First-principles data

| formula | symmetry | theory | C$_{11}$ [GPa] | C$_{12}$ [GPa] | C$_{13}$ [GPa] | C$_{22}$ [GPa] | C$_{23}$ [GPa] | C$_{33}$ [GPa] |
|---|---|---|---|---|---|---|---|---|
| Sr2NbWN5 | Cmc2_1 | r2SCAN | 249 | 73.9 | 41.0 | 117 | 80.7 | 111 |